{"compound": "diamond-cubic Ge (Fd-3m) with 3.12% of its atoms replaced by Be (1.4×10²¹ cm⁻³)", "system": "neutral dopants in a periodic supercell, undoped r2SCAN lattice parameters, without SOC, CBM taken at L", "method": "r2SCAN", "remark": "not checked against measurements", "Γ-valley offset from the conduction band edge in the undoped material [eV]": -0.062, "Δ(EΓ − Ec) of the Γ conduction valley on doping [eV]": 0.097, "Ec(0.81 ΓX) − E_CBM in the undoped host [eV]": 0.346, "energy shift upon doping of the conduction valley at 0.81 of the Γ–X distance, measured from the band edge [eV]": -0.049}
{"compound": "GaAlAs₂ in the P-4m2 structure with 3.12% substitution of As by Se (6.8×10²⁰ cm⁻³)", "system": "neutral dopants arranged periodically in an ordered alloy, fixed undoped r2SCAN cell, without spin-orbit interaction", "method": "r2SCAN", "remark": "not checked against measurements", "Γ-valley offset from the conduction band edge in the undoped material [eV]": 0.074, "Δ(EΓ − Ec) of the Γ conduction valley on doping [eV]": -0.010, "EC at 0.94 of ΓM minus E_CBM (undoped host) [eV]": 0.304, "change on doping in the energy of the conduction valley at 0.94 of the way from Γ to M relative to the band edge [eV]": 0.021}